Calculated properties

Calculations on ordered PbZr0.5Ti0.5O3 [#99] with GLLB-SC yield a calculated smallest direct gap of 4.569 eV.

Calculations on Ge5Si3 [Pmm2] (+0.75% uniaxial strain along [100]) with MACE-MPA-0 (machine-learned potential) yield a volume of 22.1 Å³/atom.

Calculations on CoNi3B2 [#42] (+3% uniaxial strain parallel to [001]) with GGA-PBE yield a lattice constant a of 4.200 Å, a lattice constant b of 6.976 Å, a lattice constant c of 7.254 Å, a density of 8.020 g/cm³, a mean distance to the nearest neighbour of 2.127 Å and a shortest distance from Co to its first shell of neighbours of 2.113 Å.

With r²SCAN+SOC, we obtain for ordered ZrSe0.5Te1.5 [#156] a calculated band gap of 0.00 eV.

With GGA-PBE, we obtain for Na2MnZnBi2 [P-4m2] a magnetic moment of 0.00 μB/atom.

With rev-vdW-DF2, we obtain for cubic barium titanate (+1% uniaxial strain parallel to [110]) a hole mass (harmonic mean over directions) of 1.095 m_e.

With HSE, we obtain for NaLuTi2O6 [#38] (at a pressure of 2.5 GPa) a calculated band gap of 3.98 eV.

Calculations on face-centered cubic rhodium with DFT-LDA yield a density of states within about 0.2 eV of the Fermi level of 1.240 states/eV per atom, a mean Fermi velocity of 6.389 10⁵ m/s, a shear modulus (Hill average) of 185.6 GPa, a Young's modulus (Hill average) of 466.3 GPa, an elastic constant C11 of 505.0 GPa and an elastic constant C12 of 225.9 GPa. Experiment gives Rh (Fm-3m) a shear modulus of 148.9 GPa (polycrystal, 293 K), a Young's modulus of 379 GPa (fcc, 293 K), a C11 of 413 GPa (fcc, 300 K) and a C12 of 194 GPa (single crystal).

Calculations on WNi2 [#139] with GGA-PBE (remark: without LO-TO splitting) yield a highest zone-center phonon of 251 cm-1.

With r²SCAN, we obtain for tin dioxide [#152] a formation energy of -1.47 eV/atom. Experiment gives SnO2 (tetragonal, P42/mnm) a formation enthalpy of -2.006 eV/atom (298 K).

With GGA-PBE, we obtain for WIn2B2 [#44] (remark: doubtful: it includes the strain energy of another functional's geometry) a formation energy of 0.55 eV/atom.

With PW91, we obtain for a sheet of CdSn3O4 (remark: doubtful) an ionization potential of 4.50 eV.

Calculations on ordered Ta0.5Nb0.5C [#12] with GGA-PBE yield a lattice constant a of 10.51 Å, a lattice constant b of 3.167 Å, a lattice constant c of 8.947 Å, a density of 11.01 g/cm³, a mean distance to the nearest neighbour of 2.224 Å and a β of the conventional cell of 115.2 °.

With GGA-PBE, we obtain for CaB2SnO6 [R-3] (-1.5% biaxial strain in the (10-10) plane, other dimensions held) an energy relative to the unstrained cell of 4.905 meV/atom and a mean in-plane stress, positive in tension of -4.235 GPa.

With GGA-PBEsol, we obtain for TaNb3P4 [C2] (+3% biaxial strain in the (010) plane) a lattice constant a of 4.833 Å, a lattice constant b of 11.00 Å, a lattice constant c of 4.833 Å, a density of 7.547 g/cm³, a mean distance to the nearest neighbour of 2.531 Å and a shortest distance from Nb to its first shell of neighbours of 2.530 Å.

With WC, we obtain for La3TiAl2O9 [Cmmm] a magnetic moment of 0.06 μB/atom.